Calculated properties

crystal  system  method  remark  result
a-HfO2 with an OH site density of 6.7 sites/nm²  H2O adsorbed on a full inhibitor layer of ethanol (bound by EtOH + OH* → C2H5O* + H2O; 5.9 per nm²), supercell area of 1.19 nm²  r2SCAN+rVV10  this method missed its lab check on layers' densities and losses; one patch of a glass that a learned potential made; the reference surface relaxed to a lower form  E_ads of the molecule (negative = bound) -1.13 eV
gas-phase silylation Cu(P(CH3)3)(acac) + SiH4 → Cu(P(CH3)3)(SiH3) + Hacac  Hacac: acetylacetone (enol), acac: acetylacetonate  transition-state theory with Eckart tunneling on ωB97M-V//ωB97X-D3(BJ)  not checked against measurements  log10(k∞/k_coll) at 100 °C -20.1; log10(k∞/k_coll) at 200 °C -16.8; log10(k∞/k_coll) at 300 °C -14.6; log10(k∞/k_coll) at 400 °C -13.1